Al(C2H5)F2(ads) → AlF2(ads) + C2H5(ads) on Al3Ta(110) with Al termination; r²SCAN+rVV10//rev-vdW-DF2 (remark: this method puts whole depositions too far uphill); reaction energy relative to isolated adsorbed species, without coadsorbate interactions 0.94 eV
OH-terminated α-Al2O3(0001) with a bridging-OH coverage of 15.3 per nm², reaction O-H* + O-SiH3* → (O)2SiH2* + H2 (later ligand exchange; following O-H* + SiH3(NiPr2) → O-SiH3* + HNiPr2; the grafted Si is bonded to one O of the surface), 1.37 nm² supercell; ωB97M-V//r²SCAN+rVV10 (remark: not checked against measurements); net reaction energy to the desorbed, separated products -0.26 eV; ΔE(ads. products), pre-desorption reaction energy -0.35 eV; desorption energy of the gas-phase product 0.09 eV